trigonal CuZnS2 in P3m1 | PBEsol (remark: without LO-TO splitting) | highest zone-center phonon: 328 cm⁻¹
monoclinic In2Ga4PSb5 in Pm, substitutional Hg on the In site (next to 4 Sb), 1 in 4 | PBEsol | density of states within about 0.4 eV of the Fermi level: 0.154 states/eV per atom
monoclinic ordered InP0.75As0.25 in Cm, (0 1 0)-oriented surface, 4.2 Å film | PBEsol | ionization energy: 5.52 eV
rhombohedral GeSb2Se4 in R3m, atomically thin sheet, 2 layers | rev-vdW-DF2 | mean distance to the nearest neighbour: 2.788 Å | height between the outermost atoms: 23.56 Å | mean spacing of the layers: 13.10 Å
TaW3Si8 in C2/m, neutral Si vacancy (site 2 of 4), 36-atom cell, from the pure elements | WC (remark: doubtful: it includes the strain energy of another functional's geometry) | formation energy: 3.13 eV
rhombohedral aluminum trifluoride, neutral F interstitial, 32-atom cell | LDA | net spin moment of the cell: 1 μB | largest spin moment on one atom: 0.562 μB
AuSn2 in Fm-3m | PBEsol | density of states within about 0.2 eV of the Fermi level: 0.531 states/eV per atom | mean Fermi velocity: 9.646 10⁵ m/s
tetragonal cadmium(II) telluride in I-4m2, substitutional Au on the Cd site, under +0.75% of biaxial strain in the (001) plane, 1 in 16 | LDA (remark: doubtful: it includes the strain energy of another functional's geometry) | substitution energy: 1.29 eV
monoclinic ordered Sn0.5Ge0.5O2 in P2_1/c | MACE-MPA-0 (machine-learned potential) | volume: 10.2 Å³ per atom
orthorhombic TiTaAl6 in Cmmm, neutral missing Ti atom, 32-atom cell | rev-vdW-DF2 | density of states within about 0.4 eV of the Fermi level: 0.294 states/eV per atom
monoclinic AgAl3 in C2/m, (1 0 0)-oriented surface, 9.6 Å film | PBE+D3(BJ) (remark: doubtful: the k-mesh, or the interpolation on it, may be too coarse) | density of states within about 0.2 eV of the Fermi level: 0.349 states/eV per atom
TaMo3Ge4Si4 in I4mm | PBE | density of states within about 0.4 eV of the Fermi level: 0.288 states/eV per atom
rhombohedral HgIn in R-3m, substitutional Si on the In site, under +2.4% of biaxial strain in the (0001) plane, 4% Si | PBEsol | lattice constant a: 3.683 Å | lattice constant c: 12.65 Å | mean distance from the doped site to its 6 nearest neighbours: 2.796 Å | change in volume per atom: -1.366 %
orthorhombic magnesium ditantalate in Pmn2_1, substitutional P on the O site (site 4 of 4), 1 in 24 | PBE | net spin moment of the cell: 1 μB | largest spin moment on one atom: 0.232 μB
BiInBr6, neutral missing Bi atom in a sheet, under +2.4% of biaxial strain in its plane, 32-atom cell | PBEsol | net spin moment of the cell: 3 μB | largest spin moment on one atom: 0.366 μB
monoclinic yttrium(III) chloride in C2/m, atomically thin sheet, 2 layers | LDA | ionization energy: 8.50 eV